Computed values

Task: estimate the PBEsol+D3(BJ) result for the (101̄0) face of hexagonal UPdSn (P6₃/mmc) (17.0 Å thin film).
Answer: net magnetic moment 0.91 μB per atom

Q: What does HSE06 give for the (100) face of tetragonal TaCo₄Ga₃ (I4/mmm) (8.2 Å thin film)?
A: The net magnetic moment is 0.57 μB per atom.